Computed values

r2SCAN+rVV10 gives rhombohedral Sb2Te3 (R-3m, rhombohedral) an E_form of 0.0 eV/atom. Measurements on it find a formation enthalpy of -56.5 kJ/mol, or -0.117 eV/atom (rhombohedral, 298 K).
r2SCAN+rVV10 predicts that tetragonal CuAg7 (P4/mmm, tetragonal) has an E_form of 0.0 eV/atom.